We ran r²SCAN on tetragonal Ca-Cu-Ag compound Ca10CuAg [I4/mmm, tetragonal] (under biaxial strain of +1.2% in the (110) plane) and found that its average DOS within approximately ±0.4 eV of the Fermi level is 0.980 states/eV per atom, its strain-induced change in total energy is 1.605 meV per atom and its mean biaxial stress (tension positive) is 0.555 GPa.
When monoclinic Se2S [C2, monoclinic] (+1% biaxial (010) strain at constant perpendicular cell length) is calculated with HSE06+D3, the theoretical Eg (direct) is 2.742 eV.
When monoclinic Cs2AcLaTeS3 [Pm, monoclinic] is calculated with MACE-MPA-0+D3(BJ) (machine-learned potential), the cell volume per atom is 35.1 Å³/atom.
When cubic Pb2CdTeO6 [Fm-3m, cubic] is calculated with PBEsol, the cell volume per atom is 14.0 Å³/atom.